Compound	System	Method	Remark	Interfacial H–N contact density (H in the film, N in the electrode) [per nm²]	Shortest H(film)–N(electrode) distance [Å]	Average H–N contact length (H in the film, N in the electrode) [Å]	Interfacial O–Ti contact density (O in the film, Ti in the electrode) [per nm²]	Shortest O(film)–Ti(electrode) distance [Å]	Average O–Ti contact length (O in the film, Ti in the electrode) [Å]
(001)-oriented polar orthorhombic Hf0.5Zr0.5O2 (space group Pca2_1) between short-circuited nitrogen-terminated TiN(111) electrodes	8 cation planes thick, ordered alloy, rock-salt TiN strained to fit the film, abrupt single-domain model, polarization counted from cubic fluorite, with 1/2 O added and 1/2 H added for each outermost cation at its top interface, polarized toward the top interface, at the interface that the polarization points toward	r2SCAN+rVV10	not checked against measurements; an electrode reconstructed	3.8	1.02	1.03	6.3	1.82	1.97